DFT-r2SCAN gives ordered PbS0.2Te0.8 (R-3m, No. 166) (+2.25% biaxial strain in the (11-20) plane, other dimensions held) a hole effective mass (harmonic mean over directions) of 0.165 m_e, a strain energy of 10.16 meV atom⁻¹ and a half-trace of the in-plane stress tensor (compression negative) of 2.101 GPa.